Relaxed structures from a DFT study of Cu on Ga's site at the P core of the 30° Shockley partial in GaP (F-43m)

They can include metastable forms and reference structures, such as a clean host or a free molecule. Learned potentials proposed many of the starting structures, and made any amorphous part.

The defect in the dipole's cell (CuGa287P288, charge -1, net moment 1 μB), relaxed in r2SCAN:
576
Lattice="20.6184 -18.908 0.9328 19.5518 18.908 -0.8187 0 0 15.4207" pbc="T T T"
P 12.014 9.044 -0.341
Ga 27.621 9.837 -0.278
P 16.533 5.896 -0.174
Ga 25.44 6.674 -0.197
P 18.738 9.031 -0.156
P 25.411 9.031 -0.202
Ga 14.258 9.823 -0.222
Ga 20.965 9.812 -0.151
P 14.285 12.19 -0.197
P 21.069 2.741 -0.066
Ga 16.594 3.539 -0.11
Ga 23.286 3.529 -0.091
P 23.223 5.888 -0.145
Ga 18.764 6.673 -0.143
P 20.966 12.169 -0.117
Ga 16.528 12.97 -0.125
Ga 23.186 12.954 -0.145
P 23.205 15.304 -0.072
Ga 14.617 0.398 0.047
Ga 21.176 0.383 0.045
P 16.592 15.331 -0.041
Ga 18.835 16.132 -0.016
P 12.465 -0.435 0.127
Ga 25.826 -2.748 0.231
Ga 12.48 -2.797 0.268
P 28.168 -6.674 0.391
Ga 10.309 -6.037 0.449
P 30.425 -3.449 0.389
Ga 30.407 -5.837 0.482
P 10.333 -3.723 0.454
P 8.067 -6.733 0.567
Ga 5.854 -2.797 0.663
Ga 32.694 -2.701 0.827
P 5.976 -0.471 0.888
Ga 3.832 0.383 0.962
P 39.644 -0.409 1.064
Ga 37.443 0.395 1.12
P 32.869 -0.354 1.23
P 4.091 2.742 1.178
Ga 6.383 3.461 1.307
P 6.401 5.858 1.348
Ga 33.166 3.605 1.442
P 33.201 5.955 1.476
Ga 8.641 6.652 1.512
P 9.135 -0.517 1.556
P 10.983 2.706 1.637
P 30.954 2.888 1.609
Ga 28.759 6.734 1.609
P 28.742 9.079 1.629
Ga 10.893 9.858 1.562
Ga 13.202 3.531 1.733
P 13.163 5.895 1.661
P 26.56 5.903 1.722
Ga 15.399 6.678 1.739
P 15.386 9.041 1.719
Ga 24.302 9.816 1.735
P 17.722 2.747 1.841
P 24.405 2.746 1.839
Ga 19.946 3.529 1.85
Ga 26.615 3.54 1.776
P 19.884 5.888 1.793
Ga 22.108 6.672 1.783
P 22.08 9.03 1.773
Ga 17.621 9.821 1.77
P 17.636 12.182 1.805
P 24.297 12.171 1.764
Ga 19.867 12.969 1.822
P 28.887 -0.391 1.883
Ga 24.533 0.387 1.937
P 19.917 15.328 1.903
Ga 22.145 16.131 1.886
P 15.643 -0.397 2.028
P 22.321 -0.405 1.973
Ga 11.252 0.367 1.964
Ga 17.854 0.392 1.989
P 18.016 -16.143 2.124
Ga 20.244 -15.35 2.096
P 20.231 -3.545 2.106
Ga 15.769 -2.756 2.128
Ga 22.455 -2.763 2.11
P 20.301 -12.987 2.169
Ga 15.865 -12.181 2.223
Ga 22.537 -12.207 2.185
P 15.868 -9.825 2.244
P 22.553 -9.842 2.208
Ga 18.089 -9.045 2.204
P 18.065 -6.686 2.186
P 24.779 -6.696 2.223
Ga 20.29 -5.905 2.173
P 13.564 -3.555 2.213
P 26.972 -3.538 2.2
Ga 29.205 -2.71 2.24
Ga 30.94 0.629 2.241
Ga 24.791 -9.061 2.253
Ga 13.607 -5.913 2.258
Ga 27.015 -5.9 2.292
Ga 9.155 -2.803 2.278
P 29.28 -9.87 2.396
Ga 11.416 -9.066 2.368
P 11.4 -6.717 2.393
P 31.533 -6.667 2.444
Ga 6.957 -5.94 2.508
P 6.964 -3.597 2.554
Cu 7.241 0.38 2.615
Ga 33.785 -5.911 2.653
P 33.839 -3.548 2.736
Ga 36.105 -2.777 2.828
P 2.734 -0.413 2.873
Ga 0.544 0.399 2.92
P 36.339 -0.417 3.03
Ga 34.147 0.363 3.126
P 7.549 2.605 3.219
P 34.25 2.755 3.326
Ga 32.097 6.726 3.423
Ga 9.749 3.45 3.487
Ga 29.887 3.698 3.547
P 9.787 5.844 3.467
P 29.858 6.021 3.537
P 12.019 9.05 3.515
Ga 12.014 6.67 3.564
Ga 14.259 9.831 3.634
Ga 27.632 9.843 3.574
P 14.346 2.745 3.702
P 27.727 2.758 3.696
Ga 16.582 3.528 3.749
P 16.528 5.89 3.682
P 23.23 5.891 3.708
Ga 18.76 6.672 3.713
Ga 25.447 6.684 3.655
P 18.741 9.033 3.699
P 25.417 9.041 3.652
Ga 20.97 9.821 3.704
P 14.279 12.199 3.661
P 20.981 12.182 3.737
Ga 16.521 12.973 3.735
Ga 23.206 12.979 3.706
Ga 27.801 0.374 3.826
P 21.074 2.744 3.786
Ga 23.288 3.531 3.761
P 16.575 15.334 3.824
P 23.261 15.34 3.779
Ga 18.815 16.132 3.843
P 19 -0.402 3.908
P 25.604 -0.406 3.903
Ga 14.452 0.393 3.921
Ga 21.207 0.386 3.891
P 21.342 -16.142 4.018
Ga 23.592 -15.361 4.034
Ga 19.11 -2.76 4.024
P 12.209 -0.41 4.014
Ga 16.908 -15.349 4.067
P 16.964 -12.983 4.134
P 23.65 -12.992 4.113
Ga 19.189 -12.198 4.103
P 19.201 -9.835 4.129
Ga 21.43 -9.053 4.13
P 21.411 -6.692 4.109
Ga 16.951 -5.905 4.114
Ga 23.644 -5.912 4.135
P 23.587 -3.552 4.061
P 16.897 -3.547 4.052
Ga 12.422 -2.761 4.125
Ga 25.816 -2.757 4.093
Ga 25.897 -12.215 4.18
P 25.919 -9.842 4.194
Ga 14.758 -9.047 4.182
P 14.735 -6.693 4.169
P 28.172 -6.669 4.245
P 30.44 -3.444 4.24
P 12.545 -9.84 4.263
Ga 28.161 -9.049 4.297
Ga 10.251 -5.876 4.3
Ga 30.413 -5.834 4.335
P 10.199 -3.485 4.294
P 8.059 -6.713 4.42
Ga 5.926 -2.715 4.514
P 6.175 -0.353 4.548
Ga 32.731 -2.732 4.67
Ga 31.009 0.626 4.722
Ga 3.953 0.386 4.771
P 39.58 -0.407 4.935
Ga 37.383 0.398 5.004
P 4.106 2.759 5.017
P 33.06 -0.411 5.074
Ga 6.386 3.523 5.052
P 6.4 5.896 5.18
Ga 33.187 3.61 5.277
P 33.209 5.958 5.331
P 30.99 2.872 5.425
Ga 8.646 6.662 5.351
Ga 10.894 9.863 5.415
P 10.945 2.682 5.506
P 13.152 5.878 5.52
Ga 28.755 6.741 5.488
P 28.741 9.084 5.49
Ga 13.187 3.507 5.601
Ga 26.606 3.544 5.612
P 19.886 5.888 5.646
P 26.556 5.906 5.577
Ga 15.392 6.669 5.595
Ga 22.11 6.671 5.635
P 15.383 9.034 5.571
P 22.079 9.029 5.627
Ga 17.62 9.817 5.623
Ga 24.3 9.813 5.589
P 24.289 12.168 5.622
P 29.064 -0.341 5.728
P 17.727 2.747 5.692
P 24.399 2.746 5.695
Ga 19.949 3.529 5.703
P 17.639 12.179 5.656
Ga 19.871 12.97 5.671
P 19.924 15.331 5.748
Ga 22.151 16.14 5.72
P 15.661 -0.403 5.82
P 22.299 -0.408 5.843
Ga 17.867 0.391 5.808
Ga 24.502 0.387 5.817
P 18 -16.141 5.983
Ga 20.231 -15.346 5.951
P 20.296 -12.983 6.025
Ga 22.532 -12.198 6.036
P 18.065 -6.685 6.046
Ga 20.289 -5.906 6.031
P 13.566 -3.562 6.03
P 20.228 -3.547 5.967
Ga 15.771 -2.76 5.965
Ga 22.451 -2.764 5.969
Ga 11.159 0.37 6.025
Ga 15.871 -12.179 6.076
P 15.87 -9.823 6.103
P 22.553 -9.834 6.062
Ga 24.792 -9.053 6.108
Ga 18.091 -9.044 6.062
P 24.786 -6.686 6.078
Ga 13.611 -5.919 6.096
Ga 27.025 -5.887 6.145
P 26.995 -3.519 6.052
Ga 29.233 -2.678 6.088
P 29.283 -9.862 6.25
Ga 11.417 -9.068 6.187
P 11.4 -6.719 6.176
P 31.531 -6.663 6.302
Ga 6.946 -5.947 6.364
P 6.939 -3.598 6.43
Ga 9.151 -2.871 6.354
Ga 33.781 -5.907 6.519
P 33.826 -3.543 6.615
Ga 7.043 0.404 6.63
Ga 36.088 -2.764 6.695
P 2.751 -0.399 6.662
Ga 0.557 0.403 6.733
P 36.268 -0.401 6.928
P 9.136 -0.582 7.04
Ga 34.059 0.422 7.049
P 7.46 2.73 7.032
P 34.237 2.788 7.193
Ga 9.749 3.457 7.349
P 9.766 5.846 7.321
Ga 32.09 6.73 7.276
Ga 29.894 3.593 7.382
P 29.874 5.952 7.383
Ga 12.007 6.665 7.418
P 12.015 9.046 7.369
Ga 27.619 9.839 7.427
P 27.71 2.774 7.542
P 16.534 5.897 7.537
Ga 25.44 6.674 7.512
P 25.411 9.031 7.507
Ga 14.259 9.824 7.488
P 14.285 12.19 7.514
Ga 27.879 0.42 7.619
P 14.373 2.743 7.556
P 21.069 2.741 7.643
Ga 16.596 3.539 7.601
Ga 23.286 3.529 7.618
P 23.223 5.888 7.565
Ga 18.765 6.675 7.567
P 18.74 9.034 7.555
Ga 20.968 9.817 7.559
P 20.969 12.176 7.593
Ga 16.528 12.971 7.585
Ga 23.191 12.964 7.563
P 23.211 15.321 7.635
P 25.665 -0.394 7.73
P 16.591 15.332 7.67
Ga 18.834 16.134 7.694
P 12.462 -0.44 7.833
P 18.962 -0.401 7.769
Ga 14.617 0.396 7.755
Ga 21.176 0.382 7.754
P 21.345 -16.138 7.863
Ga 16.906 -15.344 7.93
Ga 23.591 -15.347 7.868
P 16.88 -3.543 7.907
P 23.596 -3.546 7.914
Ga 19.097 -2.758 7.88
Ga 25.827 -2.748 7.941
P 16.964 -12.98 7.992
P 23.648 -12.984 7.962
Ga 19.189 -12.197 7.961
Ga 25.895 -12.213 8.028
P 19.204 -9.834 7.985
P 25.918 -9.841 8.049
Ga 21.433 -9.052 7.987
Ga 14.748 -9.046 8.038
P 14.721 -6.688 8.026
P 21.416 -6.69 7.965
Ga 16.94 -5.903 7.97
Ga 23.648 -5.907 7.99
Ga 12.486 -2.804 7.976
P 12.526 -9.821 8.116
P 28.168 -6.67 8.102
P 10.338 -3.737 8.147
P 30.426 -3.447 8.1
Ga 28.16 -9.05 8.151
Ga 10.312 -6.051 8.15
Ga 30.408 -5.835 8.193
P 8.065 -6.728 8.267
Ga 5.863 -2.779 8.385
Ga 32.695 -2.7 8.538
P 5.906 -0.406 8.522
Ga 3.757 0.419 8.646
P 39.637 -0.406 8.778
Ga 37.438 0.396 8.834
P 32.871 -0.354 8.942
P 4.061 2.77 8.877
Ga 6.335 3.535 8.944
P 6.386 5.901 9.043
Ga 33.166 3.606 9.153
P 33.201 5.956 9.186
Ga 8.64 6.658 9.215
P 9.204 -0.596 9.307
P 10.984 2.698 9.338
P 30.954 2.888 9.319
Ga 28.759 6.732 9.317
P 28.742 9.078 9.334
Ga 10.893 9.859 9.271
Ga 13.21 3.529 9.444
P 13.161 5.892 9.371
P 26.56 5.902 9.431
Ga 15.399 6.677 9.45
P 15.385 9.04 9.429
Ga 24.301 9.813 9.444
P 24.406 2.746 9.549
Ga 26.615 3.54 9.486
P 19.885 5.888 9.503
Ga 22.108 6.671 9.493
P 22.08 9.029 9.483
Ga 17.621 9.821 9.48
P 17.637 12.182 9.515
P 24.295 12.169 9.472
Ga 19.868 12.97 9.532
P 28.887 -0.39 9.593
Ga 24.533 0.387 9.647
P 17.724 2.746 9.551
Ga 19.947 3.529 9.56
P 19.918 15.33 9.613
Ga 22.147 16.13 9.593
P 15.647 -0.4 9.736
P 22.321 -0.406 9.682
Ga 11.298 0.372 9.69
Ga 17.857 0.391 9.698
P 18.013 -16.142 9.835
Ga 20.239 -15.347 9.805
P 20.231 -3.546 9.816
Ga 15.773 -2.758 9.837
Ga 22.455 -2.764 9.821
P 20.299 -12.984 9.88
Ga 15.866 -12.182 9.933
Ga 22.533 -12.202 9.894
P 22.552 -9.838 9.919
Ga 18.09 -9.045 9.915
P 18.066 -6.686 9.896
P 24.779 -6.693 9.935
Ga 20.29 -5.906 9.883
P 13.569 -3.56 9.921
P 26.972 -3.536 9.911
P 15.868 -9.825 9.954
Ga 24.789 -9.057 9.965
Ga 13.61 -5.919 9.966
Ga 27.015 -5.899 10.003
Ga 9.185 -2.884 10.001
Ga 29.205 -2.709 9.951
Ga 30.941 0.629 9.952
P 29.28 -9.866 10.107
Ga 11.418 -9.072 10.075
P 11.402 -6.724 10.097
P 31.533 -6.667 10.155
Ga 6.957 -5.956 10.213
P 6.971 -3.606 10.259
Ga 7.206 0.389 10.337
Ga 33.785 -5.91 10.364
P 33.839 -3.547 10.447
Ga 36.105 -2.776 10.539
P 2.731 -0.411 10.58
Ga 0.536 0.4 10.634
P 36.34 -0.417 10.746
Ga 34.148 0.364 10.84
P 7.5 2.705 10.864
P 34.251 2.756 11.038
Ga 32.097 6.726 11.134
Ga 9.78 3.439 11.196
P 9.774 5.833 11.175
P 29.858 6.022 11.247
P 12.015 9.043 11.225
Ga 29.886 3.698 11.257
Ga 12.011 6.661 11.274
Ga 14.256 9.827 11.345
Ga 27.633 9.834 11.281
P 14.35 2.742 11.414
P 27.727 2.758 11.407
P 16.527 5.889 11.393
P 23.23 5.889 11.418
Ga 18.76 6.671 11.423
Ga 25.447 6.682 11.365
P 18.74 9.032 11.409
P 25.417 9.038 11.361
Ga 20.969 9.818 11.415
P 14.278 12.196 11.372
P 20.98 12.179 11.447
Ga 16.521 12.971 11.445
Ga 23.206 12.968 11.419
Ga 27.801 0.374 11.536
P 21.075 2.743 11.496
Ga 16.586 3.528 11.459
Ga 23.289 3.53 11.471
P 16.576 15.333 11.535
P 23.257 15.33 11.488
P 19.001 -0.403 11.618
P 25.604 -0.406 11.614
Ga 14.47 0.391 11.634
Ga 21.207 0.385 11.6
Ga 18.817 16.13 11.555
P 21.337 -16.14 11.728
Ga 23.58 -15.348 11.746
Ga 19.111 -2.76 11.735
P 12.231 -0.418 11.732
Ga 16.908 -15.349 11.78
P 16.964 -12.983 11.846
P 23.645 -12.985 11.827
Ga 19.189 -12.198 11.817
P 19.201 -9.835 11.841
Ga 21.431 -9.054 11.844
P 21.411 -6.692 11.822
Ga 16.951 -5.906 11.825
Ga 23.644 -5.913 11.848
P 23.586 -3.553 11.772
P 16.898 -3.548 11.763
Ga 12.436 -2.771 11.836
Ga 25.816 -2.757 11.804
Ga 25.89 -12.21 11.896
P 25.918 -9.839 11.907
Ga 14.758 -9.048 11.893
P 14.735 -6.694 11.881
P 12.544 -9.839 11.975
Ga 28.161 -9.05 12.009
P 28.172 -6.669 11.956
Ga 10.26 -5.901 12.014
Ga 30.412 -5.834 12.046
P 10.22 -3.514 12.017
P 30.44 -3.445 11.951
P 8.062 -6.723 12.125
Ga 5.936 -2.79 12.238
P 6.183 -0.428 12.34
Ga 32.731 -2.732 12.381
Ga 31.008 0.626 12.434
Ga 3.945 0.386 12.47
P 39.589 -0.409 12.654
Ga 37.388 0.397 12.72
P 4.096 2.751 12.724
P 33.059 -0.411 12.786
Ga 6.36 3.512 12.805
P 6.399 5.885 12.89
Ga 33.187 3.611 12.988
P 33.208 5.959 13.043
P 30.989 2.872 13.136
Ga 8.646 6.654 13.068
Ga 10.893 9.86 13.126
P 10.945 2.675 13.219
P 13.15 5.876 13.231
Ga 28.754 6.74 13.199
P 28.741 9.084 13.202
Ga 13.189 3.506 13.309
Ga 26.606 3.544 13.323
P 26.555 5.906 13.288
Ga 15.391 6.668 13.305
Ga 22.109 6.668 13.346
P 15.382 9.033 13.282
P 22.078 9.025 13.338
Ga 17.62 9.815 13.334
Ga 24.299 9.807 13.3
P 24.289 12.16 13.334
P 29.064 -0.341 13.438
P 17.728 2.747 13.403
P 24.398 2.746 13.406
Ga 19.95 3.529 13.413
P 19.886 5.887 13.356
P 17.639 12.177 13.366
Ga 19.871 12.968 13.383
Ga 22.156 16.131 13.436
P 15.668 -0.403 13.535
Ga 17.872 0.391 13.52
Ga 24.502 0.387 13.528
P 19.926 15.329 13.458
P 22.299 -0.408 13.554
P 18.003 -16.141 13.695
Ga 20.234 -15.348 13.669
P 20.298 -12.985 13.738
Ga 20.288 -5.906 13.743
P 13.57 -3.563 13.747
P 20.228 -3.547 13.678
Ga 15.773 -2.761 13.678
Ga 22.451 -2.764 13.68
Ga 11.169 0.359 13.732
Ga 15.871 -12.178 13.788
Ga 22.533 -12.202 13.757
P 15.869 -9.822 13.814
P 22.554 -9.837 13.776
Ga 24.794 -9.059 13.826
Ga 18.09 -9.044 13.773
P 18.064 -6.685 13.757
P 24.787 -6.69 13.791
Ga 13.612 -5.92 13.808
P 26.994 -3.52 13.763
Ga 29.233 -2.678 13.799
Ga 11.416 -9.069 13.903
P 11.402 -6.721 13.898
Ga 27.024 -5.888 13.857
P 29.281 -9.869 13.96
P 31.53 -6.666 14.012
Ga 6.953 -5.975 14.079
P 6.952 -3.637 14.149
Ga 9.158 -2.887 14.064
Ga 33.78 -5.909 14.229
P 33.826 -3.544 14.325
Ga 36.088 -2.766 14.406
P 2.79 -0.41 14.384
Ga 7.072 0.372 14.42
Ga 0.583 0.397 14.45
P 36.269 -0.402 14.639
P 9.167 -0.601 14.72
Ga 34.06 0.422 14.76
P 7.465 2.708 14.754
P 34.238 2.787 14.904
P 9.765 5.839 15.034
Ga 32.089 6.731 14.988
Ga 9.753 3.448 15.072
Ga 29.893 3.594 15.093
P 29.873 5.953 15.094
Ga 12.005 6.663 15.131
Ga 27.878 0.42 15.33
P 14.371 2.745 15.267
P 27.709 2.774 15.252
P 25.664 -0.394 15.441
P 18.962 -0.4 15.482
P 21.355 -16.144 15.577
Ga 23.605 -15.365 15.604
Ga 16.907 -15.345 15.642
P 16.88 -3.542 15.621
P 23.596 -3.546 15.624
Ga 19.097 -2.758 15.591
P 16.964 -12.981 15.703
P 23.655 -12.998 15.678
Ga 19.189 -12.197 15.673
P 19.204 -9.834 15.696
Ga 21.433 -9.052 15.699
Ga 14.747 -9.045 15.749
P 14.72 -6.687 15.739
P 21.416 -6.69 15.676
Ga 16.939 -5.902 15.682
Ga 23.648 -5.908 15.7
Ga 25.906 -12.239 15.758
P 25.923 -9.859 15.764
P 12.525 -9.82 15.831
Ga 28.16 -9.056 15.864
